Simulation summary

La2PtZn4Ge3 (P-4m2) | r2SCAN meta-GGA | reflectivity at 450 nm 52 % | reflectivity at 550 nm 54 % | reflectivity at 633 nm 55 % | reflectivity at 650 nm 55 %
Mg3RhAu2 (P4/mmm) | r2SCAN meta-GGA | reflectivity at 450 nm 65 % | reflectivity at 550 nm 72 % | reflectivity at 633 nm 79 % | reflectivity at 650 nm 80 %
PdPt3 (I4/mmm) | r2SCAN meta-GGA | reflectivity at 450 nm 71 % | reflectivity at 550 nm 76 % | reflectivity at 633 nm 78 % | reflectivity at 650 nm 78 %
La3Ni3Ir (Cmcm) | r2SCAN meta-GGA | reflectivity at 450 nm 54 % | reflectivity at 550 nm 56 % | reflectivity at 633 nm 57 % | reflectivity at 650 nm 57 %
RuRhAl2 (Fm-3m) | r2SCAN meta-GGA | reflectivity at 450 nm 39 % | reflectivity at 550 nm 38 % | reflectivity at 633 nm 36 % | reflectivity at 650 nm 35 %
Mg7Sn5 (C2/m) | r2SCAN meta-GGA | reflectivity at 450 nm 65 % | reflectivity at 550 nm 56 % | reflectivity at 633 nm 56 % | reflectivity at 650 nm 55 %
PtCu4Zn5 (P4/mmm) | r2SCAN meta-GGA | reflectivity at 450 nm 35 % | reflectivity at 550 nm 78 % | reflectivity at 633 nm 85 % | reflectivity at 650 nm 85 %
Cu6Zn2Sn (C2/m) | r2SCAN meta-GGA | reflectivity at 450 nm 63 % | reflectivity at 550 nm 69 % | reflectivity at 633 nm 74 % | reflectivity at 650 nm 75 %
Sc6NiSi2 (P-62m) | r2SCAN meta-GGA | reflectivity at 450 nm 46 % | reflectivity at 550 nm 45 % | reflectivity at 633 nm 39 % | reflectivity at 650 nm 41 %
NbVNiIr (Pmmm) | r2SCAN meta-GGA | reflectivity at 450 nm 59 % | reflectivity at 550 nm 61 % | reflectivity at 633 nm 63 % | reflectivity at 650 nm 63 %
TiV5Mo2 (I4/mmm) | r2SCAN meta-GGA | reflectivity at 450 nm 52 % | reflectivity at 550 nm 55 % | reflectivity at 633 nm 56 % | reflectivity at 650 nm 57 %
SrCo3Ga2 (P6/mmm) | r2SCAN meta-GGA | reflectivity at 450 nm 39 % | reflectivity at 550 nm 48 % | reflectivity at 633 nm 56 % | reflectivity at 650 nm 56 %
LiPt3B (P-62m) | r2SCAN meta-GGA | reflectivity at 450 nm 56 % | reflectivity at 550 nm 54 % | reflectivity at 633 nm 56 % | reflectivity at 650 nm 57 %
SrLa2Pt (R-3m) | r2SCAN meta-GGA | reflectivity at 450 nm 46 % | reflectivity at 550 nm 56 % | reflectivity at 633 nm 59 % | reflectivity at 650 nm 60 %
Sc5Sn3Se (P63/mcm) | r2SCAN meta-GGA | reflectivity at 450 nm 45 % | reflectivity at 550 nm 49 % | reflectivity at 633 nm 50 % | reflectivity at 650 nm 50 %
Au2SbTe (R3m) | r2SCAN meta-GGA | reflectivity at 450 nm 73 % | reflectivity at 550 nm 77 % | reflectivity at 633 nm 76 % | reflectivity at 650 nm 75 %
V2Mo3Cr (Cmmm) | r2SCAN meta-GGA | reflectivity at 450 nm 58 % | reflectivity at 550 nm 61 % | reflectivity at 633 nm 61 % | reflectivity at 650 nm 61 %
Ca4GaP (P4/mmm) | r2SCAN meta-GGA | reflectivity at 450 nm 31 % | reflectivity at 550 nm 29 % | reflectivity at 633 nm 29 % | reflectivity at 650 nm 31 %
Mg2Ru2Ge (P4/mbm) | r2SCAN meta-GGA | reflectivity at 450 nm 39 % | reflectivity at 550 nm 54 % | reflectivity at 633 nm 57 % | reflectivity at 650 nm 57 %
Pt2Cu5B (Pbam) | r2SCAN meta-GGA | reflectivity at 450 nm 55 % | reflectivity at 550 nm 61 % | reflectivity at 633 nm 63 % | reflectivity at 650 nm 63 %
Zn7Ga6 (R-3m) | r2SCAN meta-GGA | reflectivity at 450 nm 88 % | reflectivity at 550 nm 88 % | reflectivity at 633 nm 89 % | reflectivity at 650 nm 89 %
SrPd6Ga4 (P-6m2) | r2SCAN meta-GGA | reflectivity at 450 nm 52 % | reflectivity at 550 nm 53 % | reflectivity at 633 nm 58 % | reflectivity at 650 nm 59 %
copper(I) hexafluoroarsenate (Fm-3m) | r2SCAN meta-GGA | reflectivity at 450 nm 18 % | reflectivity at 550 nm 29 % | reflectivity at 633 nm 27 % | reflectivity at 650 nm 27 %
La2IrAu3Ge4 (P4mm) | r2SCAN meta-GGA | reflectivity at 450 nm 45 % | reflectivity at 550 nm 48 % | reflectivity at 633 nm 47 % | reflectivity at 650 nm 49 %
Hf2TiPd2Al5 (P4/mbm) | r2SCAN meta-GGA | reflectivity at 450 nm 52 % | reflectivity at 550 nm 54 % | reflectivity at 633 nm 55 % | reflectivity at 650 nm 56 %
Sc5Ti (Cmmm) | r2SCAN meta-GGA | reflectivity at 450 nm 45 % | reflectivity at 550 nm 46 % | reflectivity at 633 nm 44 % | reflectivity at 650 nm 44 %
Th3P4-type La3Se4 | r2SCAN+rVV10 | reflectivity at 450 nm 30 % | reflectivity at 550 nm 22 % | reflectivity at 633 nm 19 % | reflectivity at 650 nm 18 %
BaCuSnSb (Cmcm) | r2SCAN+rVV10 | reflectivity at 450 nm 49 % | reflectivity at 550 nm 48 % | reflectivity at 633 nm 53 % | reflectivity at 650 nm 54 %
Ni3Pt3Al2 (Pmmm) | r2SCAN meta-GGA | reflectivity at 450 nm 61 % | reflectivity at 550 nm 65 % | reflectivity at 633 nm 63 % | reflectivity at 650 nm 64 %
Ca2ScRh4Sb3 (P-4m2) | r2SCAN meta-GGA | reflectivity at 450 nm 45 % | reflectivity at 550 nm 43 % | reflectivity at 633 nm 49 % | reflectivity at 650 nm 49 %
Mn3Si4 (I4/mmm) | r2SCAN meta-GGA | reflectivity at 450 nm 45 % | reflectivity at 550 nm 48 % | reflectivity at 633 nm 47 % | reflectivity at 650 nm 46 %
ordered Ta0.5Nb0.5Mo2 (Cmmm) | r2SCAN meta-GGA | reflectivity at 450 nm 60 % | reflectivity at 550 nm 55 % | reflectivity at 633 nm 58 % | reflectivity at 650 nm 58 %